We ran r2SCAN+rVV10 on Zn/W-codoped Hf0.5Zr0.5O2 in the antipolar Pbca phase, 6.25 cation% Zn and 6.25 cation% W (stress-free, Hf14Zr14Zn2W2O64 SQS supercell, one configuration) and found that its volume per cation site is 32.91 Å³. We ran r2SCAN+rVV10 on polar orthorhombic (Pca21) HfO2 with Y on 6.25% of the cation sites and compensating vacancies on 1.56% of the O sites ((111) film at 0% biaxial strain, one quasi-random Hf30Y2O63 cell, uniform polarization reversal through the tetragonal structure) and found that its volume per cation site (at the transition state) is 33.40 Å³ and its computed band gap (at the transition state) is 4.27 eV. We ran r2SCAN+rVV10 on polar orthorhombic ZrO2 whose cation sites are 3.12% Y and 3.12% Gd, with 1.56% of the O sites vacant to compensate (stress-free, Zr30YGdO63 SQS supercell, one configuration) and found that its volume per cation site is 34.29 Å³ and its mean polar displacement of the anions from their fluorite sites is 0.271 Å. We ran r2SCAN+rVV10 on Mg-Si co-doped wurtzite GaN with 8.33% Mg and 8.33% Si on the cation sites (Ga40Mg4Si4N48 SQS (one configuration), (0001) film strained biaxially by -2%, homogeneous +P to -P or reverse switching through the layered hexagonal structure) and found that its volume per cation site (at the transition state) is 21.69 Å³, its c/a ratio (at the transition state) is 1.672 and its computed band gap (at the transition state) is 2.35 eV. We ran r2SCAN+rVV10 on polar orthorhombic HfO2 (space group 29) with cation-site In at 6.25% and compensating O vacancies on 1.56% of the O sublattice (epitaxially strained to the (111) plane of the polar phase at -2% biaxial strain, in its own lowest-energy orientation, single Hf30In2O63 SQS) and found that its volume per cation site is 32.59 Å³ and its mean in-plane stress (positive if tensile) is -8.0 GPa. We ran r2SCAN+rVV10 on wurtzite-structure Al0.75Sc0.25N with 6.25% cation-site occupancy by zirconium and 2.08% charge-compensating metal-site vacancies (Al32Sc12Zr3N48 SQS (one configuration), (0001) film strained biaxially by 0%, homogeneous +P to -P or reverse switching through the layered hexagonal structure) and found that its volume per cation site (at the transition state) is 20.93 Å³, its c/a ratio (at the transition state) is 1.375 and its computed band gap (at the transition state) is 1.92 eV. When polar orthorhombic HfO2 (space group 29) with cation-site Gd at 6.25% and compensating O vacancies on 1.56% of the O sublattice (epitaxially strained to the (111) plane of the polar phase at -2% biaxial strain, in its own lowest-energy orientation, single Hf30Gd2O63 SQS) is calculated with r2SCAN+rVV10, the volume per cation site is 32.85 Å³ and the mean in-plane stress (positive if tensile) is -8.1 GPa. When polar orthorhombic Hf0.5Zr0.5O2 (space group 29) with cation-site Sr at 3.12% and compensating O vacancies on 1.56% of the O sublattice (+1% biaxially strained (111) film, disorder represented by a single Zr16Hf15SrO63 SQS, concerted polarization flip via Pbcm as the oxygens pass between cations from one side of their plane to the other) is calculated with r2SCAN+rVV10, the volume per cation site (at the transition state) is 33.58 Å³ and the computed band gap (at the transition state) is 3.91 eV. When wurtzite AlN with O on 6.25% of the anion sites and compensating vacancies on 2.08% of the cation sites ((0001) film at +1% biaxial strain, Al47N45O3 cell, uniform polarization reversal through the layered hexagonal structure) is calculated with r2SCAN+rVV10, the volume per cation site (at the transition state) is 18.41 Å³, the c/a ratio (at the transition state) is 1.380 and the computed band gap (at the transition state) is 4.25 eV. When polar orthorhombic HfO2 (space group 29) with cation-site Ca at 6.25% and compensating O vacancies on 3.12% of the O sublattice ((111) epitaxial film, +2% biaxial strain, alloy modeled by one Hf30Ca2O62 SQS, polarization reversal of 32 formula units along the lowest path found without constraints) is calculated with r2SCAN+rVV10, the volume per cation site (at the transition state) is 34.09 Å³ and the computed band gap (at the transition state) is 4.08 eV. We ran r2SCAN+rVV10 on t-phase ZrO2 (space group P42/nmc) with 3.12 cation% Ba and 3.12 cation% W (stress-free, Zr30BaWO64 SQS supercell, one configuration) and found that its volume per cation site is 34.33 Å³. We ran r2SCAN+rVV10 on Be-Hf co-doped wurtzite GaN with 12.5% Be and 12.5% Hf on the cation sites (no applied stress, one quasirandom Ga36Be6Hf6N48 supercell, single-domain homogeneous reversal by way of the h-BN-type structure) and found that its volume per cation site (at the transition state) is 22.35 Å³, its c/a ratio (at the transition state) is 1.436 and its computed band gap (at the transition state) is 1.43 eV. When B3-type GaN with cation-site occupancies of 16.7% Sr and 16.7% Si (stress-free, Ga32Sr8Si8N48 SQS supercell, one configuration) is calculated with r2SCAN+rVV10, the volume per cation site is 24.35 Å³. We ran r2SCAN+rVV10 on Ti-doped layered hexagonal Zn0.67Mg0.33O with charge-compensating cation vacancies (Ti on 4.17%, vacancies on 4.17% of cation sites), layers held flat (stress-free, Zn28Mg16Ti2O48 SQS supercell, one configuration) and found that its volume per cation site is 22.19 Å³ and its c/a ratio is 1.265. When polar orthorhombic ZrO2 (space group 29) with cation-site Ba at 6.25% and compensating O vacancies on 3.12% of the O sublattice ((001) epitaxial film, -2% biaxial strain, alloy modeled by one Zr30Ba2O62 SQS, polarization reversal of 32 formula units along the lowest path found without constraints) is calculated with r2SCAN+rVV10, the volume per cation site (at the transition state) is 33.62 Å³ and the computed band gap (at the transition state) is 4.06 eV. When Al/Ta-codoped ZrO2 in the antipolar Pbca phase, 6.25 cation% Al and 6.25 cation% Ta (epitaxially strained to the (001) plane of the polar phase at +2% biaxial strain, in its own lowest-energy orientation, single Zr28Al2Ta2O64 SQS) is calculated with r2SCAN+rVV10, the volume per cation site is 33.80 Å³ and the mean in-plane stress (positive if tensile) is 7.5 GPa. When B3-type AlN with cation-site occupancies of 25% Zn and 25% Sn (stress-free, Al24Zn12Sn12N48 SQS supercell, one configuration) is calculated with r2SCAN+rVV10, the volume per cation site is 23.64 Å³. When polar orthorhombic (Pca21) ZrO2 with Be on 3.12% of the cation sites and compensating vacancies on 1.56% of the O sites ((111) film at 0% biaxial strain, one quasi-random Zr31BeO63 cell, uniform polarization reversal through the tetragonal structure) is calculated with r2SCAN+rVV10, the volume per cation site (at the transition state) is 33.85 Å³ and the computed band gap (at the transition state) is 4.40 eV. We ran r2SCAN+rVV10 on (Zn, Si)-codoped Al0.67Sc0.33N in the rocksalt structure (2.08% and 2.08% of cation sites, respectively) (stress-free, Al30Sc16SiZnN48 SQS supercell, one configuration) and found that its volume per cation site is 18.72 Å³. We ran r2SCAN+rVV10 on polar orthorhombic HfO2 (space group 29) with cation-site Nd at 6.25% and compensating O vacancies on 1.56% of the O sublattice (biaxially strained (0%) (001) film, single Hf30Nd2O63 SQS, coherent polarization reversal through the tetragonal structure) (remark: the tetragonal structure is distorted; 4f levels left out) and found that its volume per cation site (at the transition state) is 33.81 Å³ and its computed band gap (at the transition state) is 4.13 eV. When wurtzite-structure Zn0.67Mg0.33O with 16.7% of its cation sites occupied by Sr (zero stress, single Zn24Mg16Sr8O48 SQS, lowest-energy unconstrained switching path found, 48 f.u. reversed) is calculated with r2SCAN+rVV10, the volume per cation site (at the transition state) is 26.12 Å³, the c/a ratio (at the transition state) is 1.563 and the computed band gap (at the transition state) is 2.23 eV. When polar orthorhombic (Pca21) Hf0.5Zr0.5O2 with Sc on 3.12% of the cation sites and H on 1.56% of the anion sites (stress-free, one quasi-random Zr16Hf15ScO63H cell, lowest unconstrained path found for polarization reversal in 32 formula units) is calculated with r2SCAN+rVV10, the volume per cation site (at the transition state) is 33.19 Å³ and the computed band gap (at the transition state) is 4.56 eV. When polar orthorhombic Hf0.5Zr0.5O2 (space group 29) with cation-site Lu at 6.25% and compensating O vacancies on 1.56% of the O sublattice (epitaxially strained to the (001) plane of the polar phase at +2% biaxial strain, in its own lowest-energy orientation, single Hf15Zr15Lu2O63 SQS) is calculated with r2SCAN+rVV10, the volume per cation site is 34.47 Å³ and the mean in-plane stress (positive if tensile) is 5.9 GPa. When polar orthorhombic Hf0.5Zr0.5O2 (space group 29) with cation-site Zn at 3.12% and compensating O vacancies on 1.56% of the O sublattice (epitaxially strained to the (111) plane of the polar phase at 0% biaxial strain, in its own lowest-energy orientation, single Zr16Hf15ZnO63 SQS) is calculated with r2SCAN+rVV10, the volume per cation site is 33.57 Å³ and the mean in-plane stress (positive if tensile) is 0.5 GPa.